Simulation summary

Formula; Space group; System; Theory; Remark; Heat of formation [eV/atom]; observed
C1 N3 Ti2 Zr2; #166; -; MACE-MPA-0 (machine-learned potential); -; -1.53; -
As3 Ga2 In4 P3; #8; -; DFT (r2SCAN); doubtful: it includes the strain energy of another functional's geometry; -0.39; -
Co1 Ir1 Si8 V2; #160; -; DFT-PBEsol; -; -0.35; -
Pd1 Pt3 Si8 Ti4; #6; -; DFT-PBE; -; -0.49; -
Cu3 F12 Fe1 K4; #38; -; PBE+U; -; -2.50; -
Pb5 S2 Se2 Te1; #107; -; PET-MAD-S 1.6 (machine-learned potential); -; -0.63; -
Fe2 Ni1; #164; -; DFT (r2SCAN); -; 0.02; -
O6 Sn1 Sr2 Ti1; #123; -; DFT-PBE; -; -2.64; -
Mo1 Re1 S2 Se2; #187; -; r2SCAN+D3(BJ); -; -0.58; -
Sn2Ge3S5; C2/m; -; DFT-PBE; -; -0.29; -
Mo1 S1 Se3 W1; #156; -; PET-OMAD-S (machine-learned potential); doubtful: it includes the strain energy of another functional's geometry; -0.71; -
Pd1 Si1 Ti4; #187; -; DFT-PBE; -; -0.48; -
NbMo3Se8; Pmm2; -; DFT (LDA); doubtful: it includes the strain energy of another functional's geometry; -0.75; -
Al2 B2 P1 Sb3; #187; -; DFT (LDA); -; 0.60; -
TaMo3As4; P-6m2; -; optB88-vdW; -; -0.20; -
SnGeBi4Te8; C2/m; -; vdW-DF-C09; -; -0.24; -
C2 Ge2 Si3 Sn1; #160; -; rev-vdW-DF2; -; 0.18; -
Sn4S2SeTe; C2/m; -; DFT-PBEsol; -; -0.40; -
Ni1 Pd1; #221; -; DFT-PBE; -; 0.07; -
C2 Hf1 N2 Ti5; #5; -; DFT (r2SCAN); -; -1.21; -
O5 Ti1 W1; #107; -; DFT-PBE; -; -2.39; -
Al1 Ga2 In3 P6; #157; -; DFT-PBEsol; doubtful; -0.30; -
Ni4AgCoSn2; R3m; -; DFT-PBEsol; -; 0.01; -
ScSn2NbO6; Amm2; -; DFT-PBE; -; -2.30; -
Ga1 Ge1 Sb1 Te4; -; 2D sheet; DFT-PBE; -; -0.12; -
In2GaAlSb4; R3m; -; DFT (LDA); -; -0.12; -
Hf1 O6 Pb2 Ti1; #225; -; DFT (r2SCAN); -; -2.71; -
Bi1 Sb1 Te4; #187; -; PBE+D3(BJ); doubtful: it includes the strain energy of another functional's geometry; 0.06; -
rhombohedral LaAlO3; R-3c; -; DFT-PBEsol; -; -3.42; formation enthalpy -1801.6 kJ/mol, or -3.7345 eV/atom (perovskite, 298 K)
ScAl3O6; R32; R32 order with 38% unlike pairs; SevenNet-0 (machine-learned potential); -; -3.14; -
Rh2Ni; P-3m1; -; DFT (LDA); -; 0.06; -
Mg2HgSeTe2; P3m1; -; PBE+D3(BJ); doubtful: it includes the strain energy of another functional's geometry; -0.64; -